Crystal; Symmetry; System; Method; Remark; Result
H (one atom) on suspended graphene containing a divacancy; -; -; rev-vdW-DF2 on r2SCAN+rVV10 geometries; barely checked against measurements; energy required to remove the atom from its most stable site to the free-atom state 2.32 eV
Ga2O3; C2/m, no. 12; cleavage fracture on (010) planes, β-gallia-type structure, axes b < c < a, β = 104°, a cut that shares one atomic plane's atoms between the two sides, with Ga and O outermost on both sides; PBEsol on rescaled r2SCAN geometries; "not checked against measurements; a lower structure may be missing; may depend on the slab's thickness; the clean faces are a reconstruction, which may need heat to form"; ideal work of separation to form two surfaces relaxed with (1×1) periodicity 2.87 J m⁻²
adsorbate-free GaN(10-10); -; "band of the umbrella of CH3 bonded to N (the lower in wavenumber of 2 such; one mode per cell) at the reacting site after the step SiMe3(NMe2) → SiMe3* + NMe2*, 1.0 nm² supercell"; rev-vdW-DF2; "not checked against measurements; the product may have lower forms"; out-of-plane IR intensity per cell 0.0 km/mol
amorphous mixed oxide of indium, gallium and zinc in the atomic proportions 1:1:4; -; "O atom (bonded to 2 Ga and 2 Zn; to 2 Ga and 1 Zn without the defect; 3.18 Å from the defect) at an O vacancy (charge 0; the missing O was bonded to 4 Zn; nearest metals Zn at 1.6 Å, Zn at 1.7 Å, Zn at 1.8 Å, Zn at 1.8 Å and Ga at 3.5 Å)"; r²SCAN; "not checked against measurements; a learned potential made the glass; with the core hole its sign may differ"; "initial-state O 1s core-level shift (CLS) from the mean O binding energy in the defect-free film 0.37 eV; initial-state O 1s core-level binding energy shift relative to the same atom in the defect-free structure -0.01 eV"
bilayer of H-MoSeTe (Se-Mo-Te from the bottom) in AbA AbA stacking; -; site order: bottom to top, uppercase = anion; HSE06-D3(BJ) on r2SCAN+rVV10 geometries; "not checked against measurements; sensitive to the layer spacing, which this method didn't relax"; relative stacking energy (AbA BcB set to zero) 164.50 meV per unit cell
reaction Ru(chd)(CO)3* → Ru(cyclo[CH2CHCHCHCHCH])(CO)3* + H* on Al-terminated RuAl(100) precovered with 22.3 Ru per nm²; -; 1.61 nm² cell, chd: 1,3-cyclohexadiene; harmonic transition-state theory on optB88-vdW//rev-vdW-DF2; "the same calculation in rev-vdW-DF2 missed its lab check on clean surfaces' barriers; the surface itself rearranges; the layer rearranges into a higher form than its reference, and a lower one may exist; an adsorbate's ring lies on the surface, and has nearly left its metal; it may split as it lands; the program warned about an electronic state; the search may have missed a lower arrangement of the layer; may be too fast, as any rise to the separated fragments isn't counted; further bonds break past the saddle"; "log10 of the rate constant of the forward reaction in s⁻¹ at 200 °C 10.3; log10 of the rate constant of the forward reaction in s⁻¹ at 300 °C 10.7; log10 of the rate constant of the forward reaction in s⁻¹ at 400 °C 11.0"
fluorinated (001)-oriented m-HfO2 slab with 7.6 bridge-bonded F atoms per nm²; -; "surface Hf atom (bonded to 4 O and 2 F, and to F of the adsorbate; 1.0 Å below the adsorbate-free surface's top heavy atom) beside intact adsorbed MoF6, 0.95 nm⁻² coverage"; r2SCAN on r2SCAN+rVV10 geometries; "one of several forms of this termination; the surface is metastable, as it has a lower form; partly dissociated, with a bond stretched by over 18%; at best metastable, as a reacted form is lower"; "ground-state Bader charge of Hf 2.73 e; Bader charge of Hf with the core hole (hole charge included) 2.90 e"
O dangling bond (backed by one Si) with added F near the interface of SiO2 on Si0.75Ge0.25(001) strained to Si; -; 5.4 Å deep in a-SiO2, measured from interface 1; HSE06; "one site in one model; the site was built around H, so may be tight; a lower structure may be missing; the passivant doesn't stay bonded at the defect; the defect moves or rebonds away from this site; not checked against measurements"; "Eb,F (positive if bound) w.r.t. interstitial F 5.3 Å into amorphous SiO2 at EF = EV(Si0.75Ge0.25) -0.38 eV; F binding energy (positive if bound) relative to interstitial F 5.3 Å into amorphous SiO2, Fermi level at mid-gap of Si0.75Ge0.25 -0.84 eV; E_bind(F) referenced to F interstitial 5.3 Å deep in a-SiO2, EF = EC of Si0.75Ge0.25, positive for binding -1.30 eV"
hexagonal La2O3; -; substitutional nickel impurity at the lanthanum site, q = -2, S = 1/2, approximately C1 symmetry; HSE06; -; "net spin magnetization summed over all La sites -0.01 electrons; net spin magnetization summed over all Ni sites 0.97 electrons; net spin magnetization summed over all O sites 0.05 electrons"
uncovered (110) face of tungsten; -; "band of the bend of CH bonded to two C and three W (mixed with the bend of CH bonded to two C and W; the highest in wavenumber of 3 such; one mode per cell) at the reacting site after the step RuCp2 → Ru(C5H5)* + C5H5*, 1.1 nm² supercell"; r2SCAN+rVV10; the product may have lower forms; relative weight of the specified vibration in the band 50 %
the reaction Si3H8* → SiH3SiH2* + SiH3* on Si-terminated NbSi2(10-12) precovered with 7.8 CH3 per nm²; -; 1.53 nm² cell; rev-vdW-DF2; "not checked against measurements; the surface itself rearranges; it may split as it lands; the layer rearranges into a higher form than its reference, and a lower one may exist; may include a further rebuilding of the surface"; reaction energy with each species adsorbed separately -0.57 eV
single Br atom on suspended graphene containing a Stone–Wales defect; -; -; transition-state theory on RPBE-D3(0) on r2SCAN+rVV10 geometries; "not checked against measurements; bonds of the sheet break open; the atom probably desorbs more easily than it passes; rough, by a factor of ten or more; no tunnelling"; "log₁₀(k/s⁻¹) for through-sheet barrier crossing from the landing site at 25 °C -116.8; log₁₀(k/s⁻¹) for through-sheet barrier crossing from the landing site at 400 °C -45.5"
α-Al2O3; R-3c; C on Al's site next to Zn on Al's site, charge +3, spin 3/2, about C3 symmetry, nucleus: Al with 6 O at 1.81 to 1.98 Å, 1.94 Å from the atom with the most spin, mean of 3 alike; PBEsol on HSE06 geometries; "a state with opposed spins is lower; the ground state is unsure"; "²⁷Al quadrupolar coupling constant 7.47 MHz; spin density integrated over the atom's Voronoi cell -0.004 electrons"
interstitial nitrogen near the interface of SiO2 on Si3N4; -; in amorphous SiO2, 5.6 Å from interface 1, coordinated by 1 O and 1 Si in charge state 0 and by 1 O and 2 Si in charge state -1; HSE06; one site in one model; "total spin magnetic moment (q = -1) 0.00 μB; shortest bond distance from the N atom, to a neighbouring O, charge state -1 1.529 Å; IAO charge of the N atom, charge state -1 -0.78 e"
atomic O on the TiN(100) surface; -; the most weakly bound atom of an adsorbed layer of 5.6 O atoms/nm² (4 per cell), with the others left on the surface, most stable site; rev-vdW-DF2; metastable, as a structure with a displaced host atom lies lower; "largest shift in a host atom's position caused by all oxygen atoms in the cell 0.68 Å; total host strain energy E_strain from all O atoms in the cell 6.99 eV"
amorphous In-Ga-Zn oxide (In:Ga:Zn = 2:1:2); -; "Zn atom (bonded to 3 O; to 4 O without the defect; 1.66 Å from the defect) at an O vacancy with one H 2.1 Å away (charge -1; as H on metal; the missing O was bonded to 3 In and 1 Zn; the metals nearest to the vacant site are Zn at 1.7 Å, In at 1.7 Å, In at 2.1 Å, In at 2.6 Å and Zn at 3.6 Å)"; LAK on r2SCAN geometries; "such values missed their lab check; a learned potential made the glass; it may ionize in a larger cell; metals trap two of the electrons, and in HSE06 such forms are almost never as stable as charge +1"; ⁶⁷Zn NMR quadrupolar coupling parameter C_Q 17.2 MHz
reaction C2H2* → 2 CH* on Al/Cu-terminated θ-CuAl2(101); -; -; harmonic transition-state theory on rev-vdW-DF2; "this method missed its lab check on barriers; the saddle has no imaginary mode on a rigid slab"; "log10 of the rate constant of the forward reaction in s⁻¹ at 200 °C -3.7; log10 of the rate constant of the forward reaction in s⁻¹ at 300 °C -0.7; log10 of the rate constant of the forward reaction in s⁻¹ at 400 °C 1.3; log10(k_rev/s⁻¹) at 300 °C, per site at unit coverages 5.6; log10 of the reaction probability per incident gas molecule at 300 °C -0.7"
Ru(0001), with a quarter layer of O in hcp hollows (2×2); -; "surface Ru atom (bonded to 9 Ru, and to Br of the adsorbate; 1.2 Å below the adsorbate-free surface's top heavy atom; one of 2 alike) beside reacted TiBr4 (split into Br3Ti (on O and Ru) and Br (on Ru)), coverage 0.99 per nm²"; r2SCAN on r2SCAN+rVV10 geometries; other products may be lower; "ground-state Bader charge of Ru 0.06 e; Bader charge of Ru with the core hole (hole charge included) -0.23 e; highest minus lowest initial-state Ru 3d5/2 core-level shift (CLS) among like atoms 0.25 eV"
hydroxylated m-ZrO2(-111) slab with 4.5 bridge-bonded OH per nm² of surface; -; "C atom (bonded to O and Co; one of 2 alike) of intact adsorbed CoCp(CO)2, 0.75 nm⁻² coverage"; HSE06 ΔSCF on r2SCAN+rVV10 geometries; "not checked against measurements; less sure, as electrons probably drifted into a level that the hole pulls down"; core-level C 1s binding-energy shift (relative to C bonded to O and Co in gaseous CoCp(CO)2) -0.41 eV
V_O defect in amorphous Ga-Zn oxide, Ga/Zn = 1/5; -; Fermi energy at EC, chemical potential set by ½O2; HISS; "a learned potential made the glass; not checked against measurements"; standard deviation over samples of the lowest formation energy among all sites, charge +2 0.41 eV
amorphous In-Ga-Zn oxide (In:Ga:Zn = 2:1:1); -; "O atom (bonded to 1 In, 1 Ga and 2 Zn; 3.17 Å from the defect) at an O vacancy holding one H (charge +1; as H on metal; the missing O was bonded to 1 In and 2 Ga; nearest metals Ga at 1.7 Å, Ga at 2.2 Å, In at 2.3 Å, In at 3.0 Å and Zn at 3.4 Å)"; r²SCAN; "such values missed their lab check; a learned potential made the glass"; "oxygen-17 quadrupolar coupling C_Q 3.52 MHz; electric field gradient asymmetry parameter 0.65"
α-AlF3(01-12) with one added AlF3 unit; -; ligand transfer F* + Hhfac → hfac* + HF, which hands hfac to the added Al atom (originally bonded to 5 F), 1.92 nm² cell; HSE06-D3(BJ)//r2SCAN+rVV10; not checked against measurements; "reactant adsorption energy before reaction (negative means binding) -1.59 eV; E(adsorbed products) − E(separated reactants) 0.51 eV; energy of the separated products relative to the separated reactants, in the most stable surface configuration found -0.37 eV"
Sr- and W-codoped o-HfO2 (Pca2₁), Sr at 3.12% and W at 3.12% of the cation sublattice; -; zero stress, single Hf30SrWO64 SQS, homogeneous polarization switching via the tetragonal phase; r2SCAN+rVV10; "not checked against measurements; the tetragonal structure is distorted"; "total energy change on polarization reversal with the dopant configuration frozen -6.6 meV per formula unit; ½ΔP on switching, c-axis component 53.0 μC/cm²"
Sc on S's site in free-standing monolayer 2H-WS2; -; -; rev-vdW-DF2; not checked against measurements; E_form⁰ with respect to hcp Sc and α-S 2.33 eV
Si; Fd-3m, no. 227; decohesion at a (111) layer of phosphorus atoms substituting for silicon, P areal density 3.9 nm⁻², i.e. 1 per 2 in-plane primitive cells, uncharged cell, interlayer spacing 2.36 Å at the cut; r²SCAN; on a k-mesh that may miss the band edges; computed band-gap energy at an unrelaxed cleavage opening of 2.2 Å 0.25 eV
amorphous In-Ga-Zn oxide (In:Ga:Zn = 2:3:1); -; "O atom (neighbours Ga at 1.86 Å (which has 5 O), Ga at 1.91 Å (5 O), Zn at 2.03 Å (4 O); 2.8 Å from the defect) at an O vacancy holding one H (charge +1; as H on metal; the missing O was bonded to 1 In, 1 Ga and 1 Zn; nearest metals In at 1.7 Å, Zn at 2.1 Å, Ga at 2.4 Å, In at 3.2 Å and In at 3.4 Å)"; HSE06 ΔSCF on r2SCAN geometries; "not checked against measurements; a learned potential made the glass; includes a lasting rearrangement of the glass; without the cell's charged background, about 0.2 eV higher per unit of positive charge"; EB(O 1s) − ⟨EB(O 1s, defect-free film)⟩ -0.11 eV
amorphous Ga-Zn oxide (Ga:Zn = 1:2); -; random atom, defect-free; r2SCAN ΔSCF; "not checked against measurements; a learned potential made the glass"; ΔEB(Zn 2p) relative to the Zn average in the defect-free film (mean of the 3 sites coordinated to 5 O) 0.05 eV
uncovered (111) face of rhodium; -; band of the symmetric C-H stretch of CH3 bonded to In (2 modes per cell) at the reacting site after the step InMe3 → InMe2* + Me*, 1.0 nm² supercell; r2SCAN+rVV10; "such values missed their lab check in r2SCAN+rVV10; the product may have lower forms"; "lowest harmonic frequency in the band 3006 cm^-1; highest harmonic frequency in the band 3017 cm^-1"
Ru2Al3; I4/mmm, no. 139; substitutional gallium impurity at the aluminum site, most stable of the symmetry-inequivalent sites, chemical-potential limits from the pure elements or the onset of spontaneous vacancies, other compounds neglected; optB86b-vdW on r2SCAN geometries; not checked against measurements; "Ga impurity formation energy in the Ru-rich limit, referenced to bulk Ga -0.54 eV; Ga impurity formation energy in the Al-rich limit, referenced to bulk Ga 0.58 eV"
lone Co adatom on the Pt-alloyed Al(111) surface, with Pt in 25% of top-layer sites; -; -; RPBE; "the same calculation in r2SCAN+rVV10 missed its lab check on metal adatoms; a lower site may have been missed; the adatom is metastable, as it's lower once it enters or rearranges the surface; functionals disagree on its spin; the added element's arrangement is assumed"; E_ads (vs. isolated atom, negative = bound) -3.212 eV
clean (10-10) surface of β-Si3N4; -; Cl atom (bonded to Si of the surface) of reacted SiH2Cl2 (split into ClH2Si (on N) and Cl (on Si)), 0.76 nm⁻² coverage; PBEsol ΔSCF on r2SCAN+rVV10 geometries; "not checked against measurements; other products may be lower"; Cl 2p3/2 core-level shift (CLS) from the line of Cl bound to Si in gas-phase SiH2Cl2 -1.09 eV
amorphous In-Ga mixed oxide with a molar In-to-Ga ratio of 3:1; -; O atom (neighbours Ga at 1.89 Å (which has 4 O), Ga at 1.93 Å (4 O), In at 2.30 Å (6 O), In at 2.32 Å (5 O)), undefected host, quenched structure no. 6; LAK ΔSCF on r2SCAN geometries; "not checked against measurements; a learned potential made the glass"; EB(O 1s) − ⟨EB(O 1s, defect-free film)⟩ 1.02 eV